Simulation summary

crystal  space group  system  theory  remark  surface energy per unit area [J m-2]
NbNiSn  F-43m, no. 216  (110) facet, 6.3-Å-thick slab  r²SCAN  -  1.56
LaBiTe  Pnma  (100) surface, 12.0 Å film  GGA-PBEsol  -  1.00
WTaAs₃  C2/m, no. 12  (100) facet, 11.0-Å-thick slab  HISS  doubtful: it includes the strain energy of another functional's geometry  0.74
SrPt₂GaGe  P4/nmm, no. 129  (100) facet, 8.6-Å-thick slab  PET-OMat-S (machine-learned potential)  -  0.72
PdAuAgIn  I-4m2  (100) surface, 10.4 Å film  HSE  doubtful: it includes the strain energy of another functional's geometry  0.94
HfPd₂Au  P4/mmm, no. 123  (110) facet, 4.8-Å-thick slab  TM  doubtful: it includes the strain energy of another functional's geometry  1.66
SrPd₂In  P6₃/mmc, no. 194  (10-10) facet, 7.9-Å-thick slab  GGA-PBEsol  -  1.16
Pd₃Se₂  Cmcm, no. 63  (100) facet, 5.4-Å-thick slab  MACE-MPA-0 (machine-learned potential)  -  0.48
RuRh₄Al₅  P4/mmm, no. 123  (110) facet, 6.3-Å-thick slab  HSE12  doubtful: it includes the strain energy of another functional's geometry  2.35
Pt₂AuGa₂  P4/mbm, no. 127  (100) facet, 14.8-Å-thick slab  r²SCAN  -  1.24
RhAsP  P21/c  (001) surface, 8.2 Å film  LDA  doubtful: it includes the strain energy of another functional's geometry  1.50
CoCuAl₃  R3m, no. 160  (11-20) facet, 4.1-Å-thick slab  SevenNet-l3i5 (machine-learned potential)  -  1.23